DFT results

## BrGe2P, Te dopant on a Br site in a sheet, 12.5% Te
DFT (PBE) results
remark: doubtful
net magnetic moment of the simulation cell (spin only): 0.329 μB
largest local spin magnetic moment μ_spin: 0.038 μB

## SnGe2O6 (C2/c), (001) surface, 7.9 Å film
DFT-LDA results
remark: doubtful: it includes the strain energy of another functional's geometry
surface energy: 1.5 J/m^2

## NbS2, neutral Nb monovacancy in a sheet, 36-atom cell
DFT (PBEsol) results
work function φ: 6.1 eV

## Ba4Bi3 (I-43d), Pb dopant on a Bi site, 1 in 12
TPSS results
remark: doubtful
electronic DOS in a window of about ±0.4 eV centered on the Fermi energy: 0.664 states/eV per atom